[r2SCAN+rVV10] C38H28N2O8 [P-1]: electron mass (at 4° from a) = 2.7 m_e, electron mass (at 10° from the normal to the ac plane) = 6.8 m_e
[DFT (r2SCAN)] BiTeO4 [C2]: electron mass (at 13° from a) = 0.45 m_e, electron mass (at 13° from the normal to the ab plane) = 1.4 m_e, electron mass (along b) = 1.9 m_e
[r2SCAN+rVV10] P4O6 (phosphorus trioxide) [P21/m]: electron mass (at 3° from the normal to the ab plane) = 1.4 m_e, electron mass (along b) = 1.7 m_e, electron mass (at 3° from a) = 4.9 m_e
[DFT (r2SCAN)] Sr2EuV2O8 [R-3m]: electron mass (in the ab plane) = 2.1 m_e, electron mass (along c) = 2.4 m_e
[r2SCAN+rVV10] InCaP [Pnma]: electron mass (along a) = 0.76 m_e, electron mass (along b) = 0.79 m_e, electron mass (along c) = 1.4 m_e
[r2SCAN+rVV10] NpSc3Li4Te8 [R-3m]: electron mass (in the ab plane) = 0.41 m_e, electron mass (along c) = 0.76 m_e
[r2SCAN+rVV10] Sr3AsN [Imma]: electron mass (along a) = 0.37 m_e, electron mass (along c) = 0.38 m_e, electron mass (along b) = 0.55 m_e
[r2SCAN+rVV10] AgYSrTeSe2 [Cmcm]: electron mass (along a) = 0.37 m_e, electron mass (along c) = 1.3 m_e, electron mass (along b) = 2.2 m_e
[DFT (r2SCAN)] HgRa3Ge2O8 [P-3m1]: electron mass (in the ab plane) = 0.34 m_e, electron mass (along c) = 0.44 m_e
[DFT (r2SCAN)] ZrCu2Se2S [C2/m]: electron mass (along b) = 0.39 m_e, electron mass (at 20° from the normal to the bc plane) = 1.1 m_e, electron mass (at 20° from c) = 2.9 m_e
[r2SCAN+rVV10] Au3Rb2FrP2 [R-3m]: electron mass (in the ab plane) = 0.33 m_e, electron mass (along c) = 0.37 m_e
[r2SCAN+rVV10] KRbSiTe2S [C2/m]: electron mass (at 17° from [101]) = 0.72 m_e, electron mass (along b) = 0.76 m_e, electron mass (at 6° from [10−1]) = 1.4 m_e
[r2SCAN+rVV10] C24H32CuN8O4S2 [P-1]: electron mass (along a) = 35 m_e
[DFT (r2SCAN)] Zr2FePdBi2 [I-42d]: electron mass (in the ab plane) = 0.92 m_e, electron mass (along c) = 1.5 m_e
[DFT (r2SCAN)] Na4GeO4 (sodium orthogermanate) [P-1]: electron mass (at 27° from [11−1]) = 0.44 m_e, electron mass (across that direction) = 0.43 m_e
[r2SCAN+rVV10] C15H13Br2MnN3 [P-1]: electron mass (at 12° from [1−11]) = 9.9 m_e, electron mass (at 17° from [111]) = 18 m_e